Calculated properties

- Mg2GeSe4 in Pnma: r2SCAN's bands fitted to HSE06's (with spin-orbit coupling) electronic band gap used (HSE06 hybrid functional, spin-orbit effects included) 2.28 eV
- tetragonal ordered Cd0.2Zn0.8Se in I-4, temperature: 900, bands: hse06, carriers: electrons, doping: 19: r2SCAN's bands fitted to HSE06's (with spin-orbit coupling) electronic band gap used (HSE06 hybrid functional, spin-orbit effects included) 2.04 eV
- monoclinic ordered AgInTe1.5Se0.5 in C2: r2SCAN's bands fitted to HSE06's (with spin-orbit coupling) electronic band gap used (HSE06 hybrid functional, spin-orbit effects included) 0.79 eV
- rhombohedral Y3GaS6 in R3: r2SCAN's bands fitted to HSE06's (with spin-orbit coupling) electronic band gap used (HSE06 hybrid functional, spin-orbit effects included) 2.53 eV